Computed values

r2SCAN meta-GGA run on Ga3P4H3 in Cm finished: V/N = 17.0 Å³/atom
r2SCAN+rVV10 run on ScRu2Sb in Fm-3m finished: calculated Eg = 0.00 eV